compound  case  functional  remark  nearest-neighbour distance dNN of Cl (neighbour: O), charge +5 [Å]
anatase titanium(IV) oxide  Cl in an interstitial position  r²SCAN  this charge state isn't settled  1.51